First-principles data

Q: What does mTASK give for Be2ZnHgSe4 in I-4, tetragonal?
A: The mh* (harmonic average over directions) is 0.373 m₀.

Task: estimate the mTASK result for BeCdZn2Te4 in P-4m2, tetragonal.
Answer: mh* (harmonic average over directions) 0.296 m₀

Task: estimate the hybrid DFT (HSE06) result for chalcopyrite ZnSnN2 in I-42d (+2% uniaxial strain along [001], other dimensions held).
Answer: computed band gap 1.1 eV

Q: What does r²SCAN+D3(BJ)-ATM give for Rb2SeCl4IBr in I4mm, tetragonal?
A: The computed band gap is 2.0 eV.

Q: What does DFT (LDA) give for B2NP in P3m1, trigonal (+1% (10-10) biaxial strain)?
A: The strain-induced change in total energy is 3.072 meV atom⁻¹ and the direction-averaged in-plane stress σip (positive for tension) is 6.040 GPa.

Q: What does PET-OMat-S (machine-learned potential) give for SrCa2F6 in P-31m, trigonal (+1.6% (0001) biaxial strain)?
A: The min. optical phonon freq. at Γ (imag. as negative) is 87.64 1/cm.

Q: What does vdW-DF2 give for LaZrCo2Si2 in P-3m1, trigonal?
A: The density of electronic states g(E) within roughly 0.2 eV on either side of the Fermi level is 0.972 states/eV per atom.

Q: What does hybrid DFT (HSE06) give for Sn5GeSe6 in C2/m, monoclinic (remark: doubtful: it includes the strain energy of another functional's geometry)?
A: The formation energy is -0.3 eV per atom.

Q: What does DFT (r2SCAN) give for InGa5N5As in P3m1, trigonal?
A: The min. optical phonon freq. at Γ (imag. as negative) is 46.67 1/cm.

Task: estimate the DFT (r2SCAN) result for Zr5In in Cmmm, orthorhombic.
Answer: computed band gap 0.0 eV

Q: What does LDA (VWN) give for Hf3NbC2Si2 in P3m1, trigonal?
A: The computed band gap is 0.0 eV.

Task: estimate the DFT (LDA) result for Hf3NbRu2 in I-4m2, tetragonal.
Answer: density of electronic states g(E) within roughly 0.4 eV on either side of the Fermi level 0.724 states/eV per atom

Task: estimate the DFT (LDA) result for Al3As2Sb in Cmc21, orthorhombic.
Answer: mh* (harmonic average over directions) 0.253 m₀

Task: estimate the DFT (r2SCAN) result for CuAg2Al3O6 in C2/m, monoclinic.
Answer: formation energy -2.3 eV per atom

Q: What does EAM (force field) give for L12 Co3Pt (remark: without LO-TO splitting)?
A: The highest optical phonon frequency at Γ is 278 1/cm.

Q: What does DFT (PBEsol) give for Ru5Ni in P4/mmm, tetragonal?
A: The bulk elastic modulus is 315 GPa.